Simulation summary

## Mg$_6$Cu$_{16}$Si$_7$ (Fm$\bar{3}$m)
DFT (r2SCAN) results
crystallographic density D$_x$: 5.81 g/cm3
decomposition energy ΔE$_d$ (compound minus competing phases): -13 meV/atom
cohesive energy per atom: 3.82 eV/atom
electronic density of states at the Fermi level N(E$_F$): 0.19 per eV per atom
measured: density 5.57 g/cm³ (Th6Mn23 type)

## V$_3$Co$_{20}$B$_6$ (Fm$\bar{3}$m)
DFT (r2SCAN) results
crystallographic density D$_x$: 8.30 g/cm3
decomposition energy ΔE$_d$ (compound minus competing phases): 66 meV/atom
cohesive energy per atom: 5.21 eV/atom
electronic density of states at the Fermi level N(E$_F$): 0.79 per eV per atom